formula  case  method  remark  result
step in which adsorbed CH<sub>3</sub> and adsorbed O react to give adsorbed CH<sub>2</sub> and adsorbed OH on W(110)  -  rev-vdW-DF2  -  breaking C-H bond distance at the TS 1.59 Å; length of the forming H-O bond in the transition state 1.21 Å; ν‡ (magnitude of the imaginary frequency, fixed slab) 1362 cm-1; net Bader charge of the adsorbate at the transition state -1.52 e; ZPE difference between transition state and initial state -0.13 eV
step in which adsorbed CH<sub>2</sub>CC and adsorbed O react to give adsorbed CHCC and adsorbed OH on Co(0001)  -  rev-vdW-DF2  -  breaking C-H bond distance at the TS 1.47 Å; length of the forming H-O bond in the transition state 1.24 Å; ν‡ (magnitude of the imaginary frequency, fixed slab) 1543 cm-1; net Bader charge of the adsorbate at the transition state -1.65 e; ZPE difference between transition state and initial state -0.15 eV
cleavage of hydrogen from surface-bound CHOH, with COH and H both staying adsorbed, on TaSi<sub>2</sub>(10-12) terminated by silicon  -  rev-vdW-DF2  the surface itself rearranges  breaking C-H bond distance at the TS 1.74 Å; ν‡ (magnitude of the imaginary frequency, fixed slab) 900 cm-1; net Bader charge of the adsorbate at the transition state -1.32 e; ZPE difference between transition state and initial state -0.16 eV
CH<sub>3</sub>CHCH<sub>2</sub>(ad) → CH<sub>2</sub>CHCH<sub>2</sub>(ad) + H(ad) on Co/Si-terminated CoSi(100) precovered with 15.4 × 10¹⁴ Si atoms/cm²  surface cell area 1.17 nm²  rev-vdW-DF2  the barrier may be too high, as the path starts above the reactants' lowest state; the surface itself rearranges; the layer rearranges into a higher form than its reference, and a lower one may exist  breaking C-H bond distance at the TS 1.37 Å; ν‡ (magnitude of the imaginary frequency, fixed slab) 816 cm-1; net Bader charge of the adsorbate at the transition state -0.56 e; ZPE difference between transition state and initial state -0.18 eV
CH<sub>2</sub>NH<sub>2</sub>* dissociation to CHNH<sub>2</sub>* + H* at the (111) surface of copper  -  rev-vdW-DF2  -  breaking C-H bond distance at the TS 1.51 Å; ν‡ (magnitude of the imaginary frequency, fixed slab) 788 cm-1; net Bader charge of the adsorbate at the transition state -0.11 e; ZPE difference between transition state and initial state -0.21 eV
the reaction CHCHC* → CCHC* + H* on Rh(111) precovered with 4.0 I per nm²  1.01 nm² cell  rev-vdW-DF2  -  breaking C-H bond distance at the TS 1.65 Å; ν‡ (magnitude of the imaginary frequency, fixed slab) 796 cm-1; net Bader charge of the adsorbate at the transition state -0.57 e; ZPE difference between transition state and initial state -0.15 eV
the reaction CH3CHC* → CH2CHC* + H* on Ru(10-15)  -  rev-vdW-DF2  -  breaking C-H bond distance at the TS 1.44 Å; ν‡ (magnitude of the imaginary frequency, fixed slab) 788 cm-1; net Bader charge of the adsorbate at the transition state -0.68 e; ZPE difference between transition state and initial state -0.09 eV
reaction Ir(chd)* + O* → Ir(cyclo[CH2CHCHCHCHCH])* + OH* on Ir(111)  chd: 1,3-cyclohexadiene  rev-vdW-DF2  -  breaking C-H bond distance at the TS 1.40 Å; length of the forming H-O bond in the transition state 1.21 Å; ν‡ (magnitude of the imaginary frequency, fixed slab) 1323 cm-1; net Bader charge of the adsorbate at the transition state -0.35 e; ZPE difference between transition state and initial state -0.18 eV